Computed values

With harmonic transition-state theory on optB88-vdW//rev-vdW-DF2, we obtain for the loss of one H atom from adsorbed CH3C(CH2)OH to the Pt(111) surface, leaving CH3C(CH)OH* and H* (remark: the same calculation in rev-vdW-DF2 missed its lab check on barriers) a log10 of the forward rate constant in s⁻¹ at 200 °C of 5.5, a log10 of the forward rate constant in s⁻¹ at 300 °C of 6.8, a log10 of the forward rate constant in s⁻¹ at 400 °C of 7.7, a log10 kb (s⁻¹ per site, unit coverages) at 300 °C of 6.4 and a common logarithm of the reaction probability per molecule striking the surface from the gas at 300 °C of 0.0. Calculations on CH3CH2OH(ads) → CH3CH2O(ads) + H(ads) on Ru(0001) at a PF3 precoverage of 2.9 nm⁻² (surface cell area 1.02 nm²) with harmonic transition-state theory on r²SCAN+rVV10//rev-vdW-DF2 (remark: the same calculation in rev-vdW-DF2 missed its lab check on clean surfaces' barriers) yield a log10 of the forward rate constant in s⁻¹ at 200 °C of 5.8, a log10 of the forward rate constant in s⁻¹ at 300 °C of 7.1, a log10 of the forward rate constant in s⁻¹ at 400 °C of 8.1 and a log10 kb (s⁻¹ per site, unit coverages) at 300 °C of 1.1. With harmonic transition-state theory on rev-vdW-DF2, we obtain for the conversion of cyclo[CH(SiCl)CHCHCHCH]* to cyclo[CH(Si)CHCHCHCH]* plus Cl* on the (210)-oriented, Si-terminated HfSi slab (axes b < c < a) (remark: this method missed its lab check on barriers) a log10 of the forward rate constant in s⁻¹ at 200 °C of 10.5, a log10 of the forward rate constant in s⁻¹ at 300 °C of 10.9, a log10 of the forward rate constant in s⁻¹ at 400 °C of 11.1 and a log10 kb (s⁻¹ per site, unit coverages) at 300 °C of 11.6. With harmonic transition-state theory on rev-vdW-DF2, we obtain for SiH3Cl* → SiH2Cl* + H* on Cl-precovered, Si-terminated NiSi2(111) (9.5 Cl/nm²) (surface cell area 1.15 nm²) (remark: this method missed its lab check on clean surfaces' barriers; the surface itself rearranges; the layer rearranges into a higher form than its reference, and a lower one may exist) a log10 of the forward rate constant in s⁻¹ at 200 °C of -7.5, a log10 of the forward rate constant in s⁻¹ at 300 °C of -4.2, a log10 of the forward rate constant in s⁻¹ at 400 °C of -1.9, a log10 kb (s⁻¹ per site, unit coverages) at 300 °C of 4.1 and a log10 of the reactive sticking coefficient at 300 °C, neglecting site blocking by the layer of -17.0. With harmonic transition-state theory on rev-vdW-DF2, we obtain for the reaction Ir(hfac)(CO)2* + O* → Ir(hfac)(CO)* + CO2* on Ir(211) (hfac: hexafluoroacetylacetonate) (remark: this method missed its lab check on barriers; only an estimate, as no saddle converged) a log10 of the forward reaction rate per site in s⁻¹ at unit coverages and 200 °C of -6.6, a log10 of the forward reaction rate per site in s⁻¹ at unit coverages and 300 °C of -3.2, a log10 of the forward reaction rate per site in s⁻¹ at unit coverages and 400 °C of -0.7 and a log10 kb (s⁻¹ per site, unit coverages) at 300 °C of 1.6. Calculations on adsorbed C2H5 → adsorbed C2H4 + adsorbed H on θ-CuAl2(101) with Al/Cu termination with harmonic transition-state theory on RPBE//rev-vdW-DF2 yield a log10 of the forward rate constant in s⁻¹ at 200 °C of -1.3, a log10 of the forward rate constant in s⁻¹ at 300 °C of 1.1, a log10 of the forward rate constant in s⁻¹ at 400 °C of 2.9 and a log10 kb (s⁻¹ per site, unit coverages) at 300 °C of 8.3. With harmonic transition-state theory on r²SCAN+rVV10//rev-vdW-DF2, we obtain for the elementary step CH3CH* + O* → CH2CH* + OH* on Rh(100) (remark: the same calculation in rev-vdW-DF2 missed its lab check on barriers; a lower path, on which other bonds change too, may exist) a log10 of the forward reaction rate per site in s⁻¹ at unit coverages and 200 °C of 0.0, a log10 of the forward reaction rate per site in s⁻¹ at unit coverages and 300 °C of 2.1, a log10 of the forward reaction rate per site in s⁻¹ at unit coverages and 400 °C of 3.6 and a log10 kb (s⁻¹ per site, unit coverages) at 300 °C of 0.1. Calculations on the reaction MoHCp2* → MoH(Cp)* + (Cp)* on Mo(321) with harmonic transition-state theory on r²SCAN+rVV10//rev-vdW-DF2 (remark: the same calculation in rev-vdW-DF2 missed its lab check on barriers; an adsorbate's ring lies on the surface, and has nearly left its metal) yield a log10 of the forward rate constant in s⁻¹ at 200 °C of 10.6, a log10 of the forward rate constant in s⁻¹ at 300 °C of 11.0 and a log10 of the forward rate constant in s⁻¹ at 400 °C of 11.3. With harmonic transition-state theory on r²SCAN+rVV10//rev-vdW-DF2, we obtain for the reaction MoCp2* + H* → Mo(Cp)* + CpH* on Mo/N-terminated β-Mo2N(001) (remark: the same calculation in rev-vdW-DF2 missed its lab check on barriers; an adsorbate's ring lies on the surface, and has nearly left its metal; a lower path, on which other bonds change too, may exist; only an estimate, as no saddle converged) a log10 of the forward reaction rate per site in s⁻¹ at unit coverages and 200 °C of -11.0, a log10 of the forward reaction rate per site in s⁻¹ at unit coverages and 300 °C of -6.6 and a log10 of the forward reaction rate per site in s⁻¹ at unit coverages and 400 °C of -3.5. With harmonic transition-state theory on optB88-vdW//rev-vdW-DF2, we obtain for the reaction Hf(cyclo[CCHCHCHCH])CpCl* → Hf(cyclo[CCHCHCHCH])Cl* + (Cp)* on Hf/N-terminated HfN(100) (remark: the same calculation in rev-vdW-DF2 missed its lab check on barriers) a log10 of the forward rate constant in s⁻¹ at 200 °C of 1.2, a log10 of the forward rate constant in s⁻¹ at 300 °C of 3.2, a log10 of the forward rate constant in s⁻¹ at 400 °C of 4.6 and a log10 kb (s⁻¹ per site, unit coverages) at 300 °C of 4.0. With harmonic transition-state theory on r²SCAN+rVV10//rev-vdW-DF2, we obtain for the reaction TiCpCl3* → TiCl3* + (Cp)* on Si/Ti-terminated C54-TiSi2(131) (axes a < b < c) (remark: the same calculation in rev-vdW-DF2 missed its lab check on barriers; it probably has a faster way to split; DFT didn't follow the whole path) a log10 of the forward rate constant in s⁻¹ at 200 °C of 0.9, a log10 of the forward rate constant in s⁻¹ at 300 °C of 3.1, a log10 of the forward rate constant in s⁻¹ at 400 °C of 4.6, a log10 kb (s⁻¹ per site, unit coverages) at 300 °C of -11.5 and a common logarithm of the reaction probability per molecule striking the surface from the gas at 300 °C of 0.0. With harmonic transition-state theory on r²SCAN+rVV10//rev-vdW-DF2, we obtain for the cleavage of AlH(CH3)Cl* into AlH(CH3)* and Cl* on Al/Cu-terminated η2-CuAl(001) (setting with b shortest and a longest) (remark: the same calculation in rev-vdW-DF2 missed its lab check on barriers) a log10 of the forward rate constant in s⁻¹ at 200 °C of 6.6, a log10 of the forward rate constant in s⁻¹ at 300 °C of 7.7, a log10 of the forward rate constant in s⁻¹ at 400 °C of 8.5, a log10 kb (s⁻¹ per site, unit coverages) at 300 °C of 8.5 and a common logarithm of the reaction probability per molecule striking the surface from the gas at 300 °C of 0.0.